First-principles data

We ran optB88-vdW on Pd substituting for As in Cu3AsSe4 (I-42m) (1 in 4) and found that its density of states within about 0.4 eV of the Fermi level is 0.464 states/eV per atom.
We ran PBEsol on Se substituting for O (site 2 of 2) in a sheet of Co2TeO3Cl2 (1 in 12) and found that its net spin moment of the cell is 24 μB and its largest spin moment on one atom is 2.451 μB.
We ran HISS+SOC on the (11-20) surface of PtCu2Al2 (P3m1) (6.1 Å film) and found that its density of states within about 0.2 eV of the Fermi level is 0.312 states/eV per atom.
When a (100) slab of CoPt2Ni (thickness ≈ 9 Å, indexed as {110} in the underlying tetragonal cell, Sn substituted for the outermost Pt) is calculated with PBEsol, the density of states within about 0.2 eV of the Fermi level is 1.206 states/eV per atom, the spin polarisation near the Fermi level is -48.63 % and the largest spin moment on one atom is 1.794 μB.
When triclinic ZrTi4VN6 (P1) is calculated with mBEEF, the density of states within about 0.4 eV of the Fermi level is 0.431 states/eV per atom.
When a neutral Ga-on-Te antisite (next to 1 Ga and 5 In) in In5Ga3Te8 (I4/mmm) (32-atom cell) is calculated with LDA, the density of states within about 0.4 eV of the Fermi level is 0.395 states/eV per atom.
We ran HSE06 on the (11-20) face of rhombohedral Ga4AlN2As3 (R3m) (slab thickness = 5.5 Å) and found that its computed band gap is 1.30 eV.
When Zn substituting for Al (Zn_Al) in monoclinic ScIn2AlN4 (P2/m) (on 1 of 4 sublattice sites) is calculated with HSE06 (remark: doubtful: it includes the strain energy of another functional's geometry), the substitution energy is 3.78 eV.
We ran HSE06 on the (010) face of orthorhombic BiGaO3 (Pmc2_1) (slab thickness = 11.8 Å) and found that its computed smallest direct gap is 3.040 eV.
We ran MS-PBEl on Cu substituting for Zn (Cu_Zn) in cubic UNi4Zn (F-43m) (on 1 of 4 sublattice sites) and found that its density of states within about 0.4 eV of the Fermi level is 1.284 states/eV per atom.
We ran MACE-MPA-0+D3(BJ) (machine-learned potential) on tetragonal RbK2OsO4 (I-4m2) and found that its shear modulus (Hill average) is 19.74 GPa, its Young's modulus (Hill average) is 51.39 GPa, its elastic constant C11 is 90.67 GPa, its elastic constant C12 is 40.96 GPa, its elastic constant C13 is 27.25 GPa and its elastic constant C33 is 46.07 GPa.
We ran mBEEF on the (100) face of monoclinic HfO2 (P2_1/c) (slab thickness = 15.1 Å) and found that its electron affinity is 3.51 eV. In the lab, HfO2 (phase not stated) shows an electron affinity of 2.7 eV.
When Al substituting for Hg in Ag2HgSiSe2Te2 (C2) (1 in 4) is calculated with HSE06 (remark: doubtful), the net spin moment of the cell is 0.500 μB and the largest spin moment on one atom is 0.084 μB.
When the (010) face of triclinic Ta3W2Mo2 (P-1) (slab thickness = 11.9 Å) is calculated with r²SCAN (remark: doubtful: a label or description may not fit the structure that was computed), the surface energy is 3.46 J/m².
We ran r2SCAN+D3(BJ) on Si substituting for B (Si_B) in tetragonal Li2AlBS4 (I-4) (on 1 of 8 sublattice sites) (remark: doubtful: the moment doesn't fit the electron count, so bands are partly filled on this k-mesh) and found that its net spin moment of the cell is 0.750 μB and its largest spin moment on one atom is 0.170 μB.
When Cu substituting for Au (Cu_Au) in trigonal PtAuGa2 (P-3m1) (on 1 of 9 sublattice sites) is calculated with r2SCAN+SOC, the density of states within about 0.4 eV of the Fermi level is 0.344 states/eV per atom.